Compound  Space group  Case  Functional  Valence band maximum below the vacuum level [eV]
AgBSe2  -  (110) film, about 8 Å thick (on the ordered crystal's own axes), with Te for the outermost Se  sX-LDA  5.80
K<sub>2</sub>Li<sub>2</sub>SnTe<sub>4</sub>  -  (110) thin film, around 9 Å in thickness, indices relative to the ordered structure's axes  hybrid DFT (HSE06)  6.08
LaO<sub>2</sub> (100) surface  Immm, No. 71  slab thickness = 11.1 Å  DFT (PBEsol)  3.50
MgZnSe<sub>2</sub> (110) surface  I-42d, No. 122  slab thickness = 6.2 Å  hybrid DFT (HSE06)  6.50
MgCdZnSe<sub>3</sub> (010) surface  Imm2, No. 44  slab thickness = 6.2 Å  hybrid DFT (HSE06)  6.22
In<sub>4</sub>GaP<sub>5</sub> (100) surface  I-4, No. 82  slab thickness = 18.3 Å  hybrid DFT (HSE06)  4.91
PdGeSe4  P2/m  sheet, 1 layer  DFT (LDA)  5.63
Hf<sub>2</sub>CN<sub>4</sub> (11-20) surface  P-3m1, No. 164  slab thickness = 8.8 Å  DFT (r2SCAN)  5.10